Calculated properties

Crystal  Symmetry  System  Theory  Remark  Surface formation energy [J/m2]
AlIn2Sb3(100) surface  I-4m2  film thickness 6.8 Å  PBE+D3(BJ)  doubtful: it includes the strain energy of another functional's geometry  0.7